Formula & Symmetry & Case & Method & Remark & Result \\
\hline
reaction Co(iPr-dad)2* → Co(CH3CH(CH3)NCHCNCH(CH3)CH3)(iPr-dad)* + H* on Si-terminated CoSi2(111) precovered with 4.0 CH3 per nm² & - & 1.49 nm² cell, iPr-dad: 1,4-diisopropyl-1,4-diazabutadiene & RPBE//rev-vdW-DF2 & the layer rearranges into a higher form than its reference, and a lower one may exist & transition-state destabilisation relative to the clean surface, both energies referenced to the gas (positive = less stable) 0.76 eV \\
quartz (silica) & No. 154 & $\mathrm{N_{O}}$–$\mathrm{Sn_{Si}}$, in its lowest form at each charge & r²SCAN & its two charges lie on unlike sites or axes; not checked against measurements & acceptor ionization energy (0/-) 2.77 eV; linear pressure coefficient of ε(0/-1) − E$_{VBM}$ 15 meV/GPa; pressure coefficient of the depth of the (0/-1) charge transition level below the conduction band edge 78 meV/GPa \\
clean Cu(111) & - & surface Cu atom (bonded to 9 Cu, and to Cd of the adsorbate; level with the adsorbate-free surface's top heavy atom; one of 3 alike) beside reacted CdMe2 (split into CH3Cd (on Cu) and CH3 (on Cu)), coverage 1.14 per nm² & r²SCAN+rVV10 & other products may be lower & lower end of the Cu–Cu bond-length range 2.49 angstrom; longest Cu–Cu bond length 2.54 angstrom; copper–cadmium bond distance to the adsorbate 2.67 angstrom \\
amorphous Ga-Zn oxide (Ga:Zn = 5:1) & - & O atom (bonded to 3 Ga at 1.84 to 1.87 Å), defect-free, quenched sample 6 & r²SCAN with semicore states & such values missed their lab check; a learned potential made the glass & oxygen-17 quadrupolar coupling C_Q 5.34 MHz \\
orthorhombic (Pca2_1) Hf$_{0.5}$Zr$_{0.5}$O$_2$(001) ferroelectric capacitor with O-terminated IrO$_2$(100) electrodes at zero bias & - & 8 cation planes thick, ordered alloy, rutile IrO2 strained to fit the film, abrupt single-domain model, polarization counted from cubic fluorite, with 1 O removed for each outermost cation at its top interface, polarized toward the top interface, at the interface that the polarization points away from & r²SCAN+rVV10 & not checked against measurements; some inner layers became tetragonal or distorted; an electrode reconstructed; the film reconstructed here & Hf(film)–Ir(electrode) contacts per unit interface area 6.3 per nm²; d$_{min}$(Hf_film–Ir_electrode) 3.04 angstrom; interatomic distance averaged over Hf(film)···Ir(electrode) contacts 3.21 angstrom \\
IrAl & No. 221 & randomly placed Ti atoms on Al sites, 11.8 per 100 lattice sites, or 24% of the Al sites & GGA-PBEsol & a cell changed shape, which a film might not allow & DOS at E$_F$ 0.27 states/(eV atom) \\
tungsten diselenide & - & recoiling Se atom, 2H polytype, bonded to 3 W, 150-atom cell at 0 K, at r2SCAN+rVV10's lattice, kicked along [-1 0.24 0.76 0.03], 38° from pointing at a bonded neighbour, on a line that passes 1.0 Å from the Se atom 3.1 Å ahead, one trajectory after a recoil of 27.1 eV & r²SCAN molecular dynamics & - & PKA displacement at t = 61.49 fs 2.87 angstrom; PKA displacement at t = 93.31 fs 3.57 angstrom; PKA displacement at t = 141.98 fs 3.88 angstrom; PKA displacement at t = 206.88 fs 3.73 angstrom; PKA displacement at t = 311.6 fs 3.86 angstrom; PKA displacement at t = 463.81 fs 5.14 angstrom \\
HfSiO$_4$/Si(001) interface with a nearby oxygen vacancy & - & 7.1 Å into the amorphous HfSiO4 from interface 1, the upper (001) face of Si against HfSiO4, at a site bonded to 2 Hf + 1 Si & HSE & one site in one model; one charge is only metastable; a nearby site is lower; a lower state of another sort isn't counted; not converged with the cell's size; a lower structure may be missing; this method missed its lab check & ε(+2/+1) − E$_{VBM}$, Si 1.90 eV; energy from the +2/+1 defect level up to the conduction band minimum of silicon -0.77 eV; ε(+2/+1) − E$_{VBM}$, a-HfSiO$_4$ 4.83 eV; depth of the (+2/+1) defect level below the conduction band edge of amorphous HfSiO$_4$ 1.06 eV \\